First-principles data

the CsRbFCl(110) surface in P4mm (film thickness 9.5 Å) was studied in HSE03, where its electron affinity equals 1.06 eV.
Cd2Zn3Se4Te in Imm2 was studied in PET-MAD-S 1.6 (machine-learned potential), where its formation energy equals -0.76 eV/atom.
Within rSCAN, ordered HgTe$_{0.75}$Se$_{0.25}$ in P$\bar{4}$3m (remark: doubtful: it includes the strain energy of another functional's geometry) is found to have a formation energy of -0.24 eV/atom.
Within DFT (PBE), the SrCd$_2$Sb$_2$(11$\bar{2}$0) surface in P$\bar{3}$m1 (film thickness 9.6 Å) is found to have a calculated band gap of 0.63 eV.
Within DFT (PBE), a 2D form of RuFeCl$_6$ in R3 (thickness of 2 layers) is found to have a largest spin moment on one atom of 3.815 μB.
Within DFT (PBE), the ordered Cs$_{0.25}$K$_{0.75}$Cl(11$\bar{2}$0) surface in R$\bar{3}$m (film thickness 9.2 Å) is found to have a mean distance to the nearest neighbour of 3.120 Å, a distance between the film's outermost nuclei of 7.462 Å and a shortest distance between two atoms of 3.056 Å.
Within vdW-DF, neutral Sn$_\text{i}$ in MgSnO$_2$ in Pm (24-atom supercell, referenced to the pure elements) (remark: doubtful: it includes the strain energy of another functional's geometry) is found to have a formation energy of 1.97 eV.
A 2D form of monoclinic indium monoselenide (thickness of 2 layers) was studied in PBE+D3(BJ), where its mean electron effective mass equals 0.33 m_e.